ordered InSe0.75S0.25 [P2/m, No. 10], 2D slab, number of layers: 2 by r2SCAN+D3(BJ) => hole conductivity effective mass (directional harmonic mean) 4.227 mₑ
CdI2 [R-3m, No. 166], 2D slab, 1L by r2SCAN+D3(BJ) => hole conductivity effective mass (directional harmonic mean) 0.930 mₑ
Cu4AlGa3O8 [C2/m, No. 12] by GGA-PBEsol (remark: doubtful) => hole conductivity effective mass (directional harmonic mean) 3.643 mₑ
CsLaSnF6 [P321, No. 150] by rSCAN (remark: doubtful) => hole conductivity effective mass (directional harmonic mean) 3.028 mₑ